First-principles data

mercury tetraborate (Cmcm, orthorhombic) by MS1 -> orientationally averaged effective hole mass (harmonic average) 1.655 mₑ
C4H5N3O5 (P-1) by HSE06+BSE -> electron–hole binding energy of the lowest direct excitonic state 2.909 eV, excitation energy of the lowest-lying bright excitonic state 2.553 eV